Calculated properties

* Sn$_3$S$_5$Se [R3]: r2SCAN+rVV10 calculated smallest direct gap 1.682 eV
* gold iron iodide AuFeI$_4$ [I-4]: HSE06 (remark: not the ground state; doubtful: it includes the strain energy of another functional's geometry) energy of formation -0.4 eV per atom
* In$_2$Al$_2$As$_3$Sb [Pmm2]: PET-OMat-S (machine-learned potential) (remark: without LO-TO splitting) top optical phonon 337 cm⁻¹
* H$_4$SnNCl$_3$ [R3]: MACE-MPA-0+D3(BJ) (machine-learned potential) volume 19 Å³ per atom